Calculated properties

When AlF(ads) on Mo(111) (surface cell area 1.2 nm²) is calculated with RPBE//rev-vdW-DF2 (remark: not checked against measurements; at best metastable in rev-vdW-DF2), the integral adsorption energy per adsorbate at 12.5 nm⁻² (negative if bound) is -2.47 eV. When the MoBr(CO)⁺ + CO + 2e⁻ channel in electron ionization of gas-phase MoBr(CO)2 is calculated with r2SCAN-D4//ωB97X-D3(BJ) (remark: not checked against measurements; a ground state's spin is unsure), the thermochemical threshold at 0 K is 9.62 eV. When the Σ61 (954)[-111] symmetric tilt grain boundary in bcc W is calculated with DFT-PBEsol (remark: not checked against measurements), the work of separation, W_sep is 5.86 J/m^2. When the reaction MeSO3H → O3SMe* + H* (by O-H scission; MeSO3H = methanesulfonic acid) on bare Cu(111) (0.88 nm² cell, gas at 10 Pa) is calculated with transition-state theory on r2SCAN+rVV10 (remark: this method missed its lab check on sticking probabilities), the activation energy for reaction out of the adsorbed state from the Arrhenius equation at 250 °C is 0.19 eV, the log10(A / s⁻¹) for the reaction from the adsorbed state at 250 °C is 12.7, the base-10 logarithm of the unimolecular rate constant from the adsorbed state in s⁻¹ at 250 °C is 10.8, the log k_b (base 10, backward reaction, s⁻¹) at 250 °C is 1.4 and the log10 of the reaction probability at 250 °C is -0.1. We ran ωB97M-V//ωB97X-D3(BJ) on the gas-phase dissociative ionization e⁻ + GeH(NH2)3 → GeH(NH2)2 + NH2⁺ + 2 e⁻ (remark: not checked against measurements) and found that its thermochemical threshold at 0 K is 14.81 eV. We ran r2SCAN+rVV10 on a 2-atom Ta cluster on Ru(0001), with a full layer of H in fcc hollows (lowest energy found, reactions with the surface allowed) (remark: this method missed its lab check; it reacts with the surface, and a lower structure may well be missing) and found that its per-atom dissociation energy of the supported cluster into isolated adatoms is 0.69 eV, its formation energy per atom relative to the bulk metal is 0.96 eV and its binding energy per atom relative to free atoms (positive = bound) is 7.34 eV. We ran DFT-PBEsol on the hcp Ru(0001) / 15.9 O atoms per nm² / fcc Rh(111) junction (listed bottom to top, strain ≤ 0.3%, close-packed rows parallel) (remark: the same calculation in r2SCAN missed its lab check; an idealized interface) and found that its work of separation at the weakest cut is 1.24 J/m^2. We ran transition-state theory with Eckart tunneling on PBE0-D3(BJ)//ωB97X-D3(BJ) on the gas-phase oxidative addition Ru(chd)(CO)2 + H2O → RuH(chd)(OH)(CO)2 (chd: 1,3-cyclohexadiene) (remark: the same calculation in ωB97M-V missed its lab check on rates; part of the path wasn't followed, so the barrier may be higher; may be far slower at low pressure) and found that its log10 k at 100 °C (high-pressure limit, k in cm³ molecule⁻¹ s⁻¹) is -28.4, its log10 k at 200 °C (high-pressure limit, k in cm³ molecule⁻¹ s⁻¹) is -25.3, its log10 k at 300 °C (high-pressure limit, k in cm³ molecule⁻¹ s⁻¹) is -23.3 and its log10 k at 400 °C (high-pressure limit, k in cm³ molecule⁻¹ s⁻¹) is -21.8. When a C atom (bonded to H and 2 O) of intact adsorbed HCOOH on monoclinic HfO2(-111) hydroxylated to 2.3 bridged and 2.3 terminal OH groups/nm² (0.76 nm⁻² coverage) is calculated with HSE06 ΔSCF on r2SCAN+rVV10 geometries (remark: its lab check passed, but had no case like this; at best metastable, as a reacted form is lower; less sure, as electrons probably drifted into a level that the hole pulls down), the C 1s XPS peak position on a binding-energy scale zeroed at the adsorbate-free surface's vacuum level and calibrated with one measured line is 294.84 eV. When the reaction PH3(g) → PH2* + H* (dissociative adsorption; PH2 goes to the Ga atom and H to the As atom) at two top atoms that surface each other across a trough (bare Ga and bare As) on adsorbate-free GaAs(110) (1.35 nm² surface cell) is calculated with HSE06-D3(BJ)//r2SCAN+rVV10 (remark: r2SCAN+rVV10 missed its lab check on barriers), the activation barrier from the adsorbed state is 0.69 eV, the saddle-point energy relative to the separated reactants is -0.27 eV and the energy barrier of the reverse step is 0.15 eV. We ran DFT-HSE06 on (Sr, Zr)-codoped w-GaN with Sr on 25% and Zr on 25% of cation sites (fully relaxed, single Ga24Sr12Zr12N48 SQS, single domain) (remark: not checked against measurements) and found that its e33 piezoelectric coefficient is 1.77 C m⁻², its e31 piezoelectric coefficient is -0.32 C m⁻², its e15 piezoelectric coefficient is -0.24 C m⁻² and its substrate-clamped piezoelectric coefficient (e31,f) is -1.36 C m⁻². We ran RPBE on rescaled rev-vdW-DF2 geometries on Sb in place of one Si atom in the top plane of the Si-terminated NbSi2(10-12) surface (remark: the same calculation in rev-vdW-DF2 missed its lab check on pure metals) and found that its reaction energy of Sb-for-Si substitution by SbH3 gas, with 3/2 H2(g) and solid Si as by-products is -1.57 eV and its E_segr from a like site at 4.1 Å depth to this site (negative if exothermic) is -2.01 eV. We ran DFT-PBEsol on the band of the antisymmetric deformation of CH3 bonded to O (mixed with the antisymmetric deformation of CH3 bonded to C; 2 modes per cell) at the reacting site after the step N-H* + Hf(MeCp)2Me(OMe) → N-Hf(MeCp)2(OMe)* + CH4 on β-Si3N4(0001) with 6.0 NH2 and 6.0 NH per nm² (1.5 nm² cell) (remark: not checked against measurements; the product may have lower forms) and found that its infrared intensity per cell for polarization perpendicular to the surface is 6.4 km/mol. We ran DFT-PBEsol on perovskite SrTiO3 with 1 La for Sr and 1 Al for Ti in 4 formula units (lowest arrangement found, (001) film at 0% biaxial strain, space group P1, pseudocubic axes a ≤ b, single domain at 0 K and fixed strain) (remark: the same calculation in r2SCAN+rVV10 missed its lab check; for one orientation of the dopants; the cell is polar, so this may be a frozen ferroelectric's response; omits the quantum motion that keeps real SrTiO3 non-polar) and found that its minimum eigenvalue of the total (electronic + ionic) dielectric tensor is 65.8, its intermediate principal static dielectric constant is 120 and its static relative permittivity ε_r (maximum principal value) is 160. We ran r2SCAN+rVV10 on BCl3 adsorbed on fluorinated wurtzite ZnO(10-10), with 11.9 F per nm² (coverage 0.75 per nm², intact) (remark: the surface is metastable, as it has a lower form; at best metastable, as a reacted form is lower in r2SCAN+rVV10; a bond of the surface opens) and found that its shortest Cl-Zn bond length between adsorbate and surface is 2.35 Å, its shortest B-F bond length between adsorbate and surface is 1.40 Å and its maximum adsorption-induced B–Cl bond length change is 0.197 Å. When the gas-phase reaction ZnH(OEt) → Zn + EtOH is calculated with CCSD(T)//PBE0-D3(BJ) (remark: not checked against measurements), the enthalpy of reaction at 298 K is 35.6 kJ mol⁻¹. When thermal ALD of RhSi on Si-terminated MnP-type RhSi(011) (axes b < a < c) from [RhCl(PF3)2]2, then SiH4 (doses: 10 Pa for 2 s then 100 Pa for 10 s, with 5 s purges) is calculated with a mean-field microkinetic model on optB88-vdW//rev-vdW-DF2 (worse than guessing on published processes) (remark: this model missed its lab check; growth from the precursor alone may be false; some by-products' volatility is assumed; saturation is unsure, as dense layers rebuild the surface; no growth of RhSi, with solid SiP favoured; that may be false, as this functional puts deposition too far uphill), the net growth per cycle of rhodium at a deposition temperature of 200 °C is 0.055 atoms/nm² and the net growth per cycle of silicon at a deposition temperature of 200 °C is 0.074 atoms/nm². When the aqueous-phase reaction between CH3C(O)OOH and Si(CH3)(OSiH3)3 forming CH3COOH and Si(OCH3)(OSiH3)3 (1 molar in pure water, molecules treated as undissociated, explicit solvent omitted) is calculated with DLPNO-CCSD(T)/CBS//B3LYP-D4 plus ωB97M-V/SMD solvation (remark: checked against only a few measurements), the Gibbs free energy change for the reaction at 25 °C is -333.3 kJ mol⁻¹. When gaseous MoCl4(NEtMe) (name: tetrachloro(ethylmethylamido)molybdenum) is calculated with ωB97X-D3(BJ), the shortest Mo–Cl bond length (central atom to ligand) is 2.252 Å, the longest Mo(center)–Cl(ligand) distance is 2.332 Å, the r(Mo-N) is 1.824 Å, the min ∠Cl-Mo-Cl is 87 degrees, the largest ∠Cl–Mo–Cl is 170 degrees and the smallest Cl–Mo–N bond angle is 94 degrees. When SiN(CH3)2 adsorbed on the Co/Si-terminated CoSi(100) surface is calculated with rev-vdW-DF2, the net Bader charge of the adsorbate is 0.10 e, the work function shift on adsorption at 1 adsorbate per 1.17 nm² is -0.46 eV and the maximum harmonic vibrational wavenumber of the adsorbate is 3005 cm⁻¹. When a Ga atom (bonded to 4 O; 3.79 Å from the defect) at an O vacancy holding one H (charge -1; as H on metal; the missing O was bonded to 2 In, 1 Ga and 1 Zn; nearest metals In at 1.9 Å, Ga at 1.9 Å, Zn at 2.0 Å, In at 2.7 Å and Ga at 3.6 Å) in a-InGaZnO4 model prepared by cooling at 270 K/ps is calculated with DFT-r2SCAN (remark: such values missed their lab check; a learned potential made the glass; it may ionize in a larger cell; metals trap two of the electrons, and in HSE06 such forms are almost never as stable as charge +1), the C_Q(⁷¹Ga) is -16.0 MHz and the asymmetry η_Q of the quadrupole coupling tensor is 0.70. When the C + Tl system (two neutral atoms in free space) (lowest-energy state found, classical scattering from the repulsive branch, as a function of c.m. collision energy) is calculated with scalar-relativistic r2SCAN (remark: not checked against measurements), the transport cross section at 100 eV is 2.93 Å², the transport cross section at 300 eV is 1.73 Å², the transport cross section at 1000 eV is 0.870 Å² and the transport cross section at 3000 eV is 0.403 Å². When the gas-phase reaction BiH2(OMe) → BiH2 + OMe is calculated with PBE0-D3(BJ), the Bi-O bond length to the leaving ligand in the reactant is 2.064 Å, the total Wiberg-Mayer bond order to the dissociating ligand is 0.76, the relaxed bond force constant k_relaxed for the bond that dissociates is 270 N/m, the Q_Bader(L), L = leaving ligand, reactant geometry is -0.59 e and the electronic dissociation energy to unrelaxed fragments is 245 kJ mol⁻¹. When P at the O position in tetragonal ZrO2 is calculated with DFT-HSE06 (remark: an unsure finite-size correction; the host's gap may be too narrow; not checked against measurements), the transition level ε(+7/+1) measured from the VBM is 3.74 eV and the transition level ε(+7/+1) measured down from the CBM is 2.00 eV.